| Compound | Functional | Remark | Result |
|---|---|---|---|
| Cu in place of one Rh atom 4.0 Å below the Rh(110) surface | rev-vdW-DF2 | - | Cu z-coordinate relative to the top atoms of the clean slab (positive towards vacuum) -3.93 Å; off-center displacement of Cu 0.02 Å; r(Cu–nearest Rh) 2.66 Å; AIM atomic charge q_Cu 0.22 e; maximum displacement of the host atoms 0.02 Å |
| copper incorporated at one lattice site of the silicon plane that terminates the (112) surface of tetragonal MoSi$_2$ | rev-vdW-DF2 | metastable, as the impurity lies lower away from the site | Cu z-coordinate relative to the top atoms of the clean slab (positive towards vacuum) 0.12 Å; off-center displacement of Cu 0.17 Å; r(Cu–nearest Si) 2.47 Å; r(Cu–nearest Mo) 2.65 Å; AIM atomic charge q_Cu -0.04 e; maximum displacement of the host atoms 0.15 Å |